formula  case  functional  electron affinity [eV]
ilmenite sodium bismuthate  (112̄0) surface, 8.4 Å thin film  DFT (PBEsol)  5.9